## BaLi3 (space group Pmmm)
r2SCAN results
lowest Γ-point phonon frequency excluding acoustic modes (imaginary reported as negative): 99.98 cm⁻¹

## Zr2S3Se (space group Pm)
vdW-DF3-opt1 results
lowest Γ-point phonon frequency excluding acoustic modes (imaginary reported as negative): 69.36 cm⁻¹

## LiMgAuSe2 (space group Pccm)
r2SCAN results
lowest Γ-point phonon frequency excluding acoustic modes (imaginary reported as negative): 38.11 cm⁻¹
direction-averaged optical dielectric constant: 5.723
isotropically averaged refractive index n(λ → ∞): 2.392

## MnCu4Se4 (space group I-42m), at 4 GPa
PBEsol results
lowest Γ-point phonon frequency excluding acoustic modes (imaginary reported as negative): 58.10 cm⁻¹

## NbTaSnO6 (space group Cm)
HSE06 results
lowest Γ-point phonon frequency excluding acoustic modes (imaginary reported as negative): -59.99 cm⁻¹

## AlZn2Au3 (space group Cmmm), at 2.5 GPa
HSE06 results
lowest Γ-point phonon frequency excluding acoustic modes (imaginary reported as negative): 15.39 cm⁻¹

## Al2AuPdTa2 (space group C2/m)
r2SCAN results
lowest Γ-point phonon frequency excluding acoustic modes (imaginary reported as negative): 57.94 cm⁻¹

## RhLi2Sb (space group F-43m)
rev-vdW-DF2 results
lowest Γ-point phonon frequency excluding acoustic modes (imaginary reported as negative): 144.8 cm⁻¹

## Ga3CoLa (space group I4mm)
PET-OMat-S (machine-learned potential) results
lowest Γ-point phonon frequency excluding acoustic modes (imaginary reported as negative): 65.97 cm⁻¹

## WO3 (space group Pbcn)
HSE06 results
lowest Γ-point phonon frequency excluding acoustic modes (imaginary reported as negative): 44.40 cm⁻¹

## Y4S2TeSeH4 (space group C2/m)
PET-OMAD-S (machine-learned potential) results
lowest Γ-point phonon frequency excluding acoustic modes (imaginary reported as negative): 117.4 cm⁻¹

## TiIn2MgO6 (space group R3)
PBEsol results
lowest Γ-point phonon frequency excluding acoustic modes (imaginary reported as negative): 130.3 cm⁻¹
direction-averaged optical dielectric constant: 5.067
isotropically averaged refractive index n(λ → ∞): 2.251
extraordinary minus ordinary refractive index: -0.100

## VYOSe2 (space group C2/m), at 10 GPa
PBEsol results
lowest Γ-point phonon frequency excluding acoustic modes (imaginary reported as negative): 89.36 cm⁻¹

## BiSbO4 (space group I41/a), on the lattice of BiVO4
PBEsol results
lowest Γ-point phonon frequency excluding acoustic modes (imaginary reported as negative): -29.21 cm⁻¹

## YAg5 (space group F-43m)
PBEsol results
lowest Γ-point phonon frequency excluding acoustic modes (imaginary reported as negative): 39.85 cm⁻¹

## AlHf2N MAX phase
PBEsol results
lowest Γ-point phonon frequency excluding acoustic modes (imaginary reported as negative): 58.62 cm⁻¹
basal-plane ρ_e-ph at room temperature: 16.68 μΩ-cm
c-axis ρ_e-ph at room temperature: 21.42 μΩ-cm
electron-phonon coupling constant λ: 0.300
mean free path of electrons at room temperature: 9.080 nm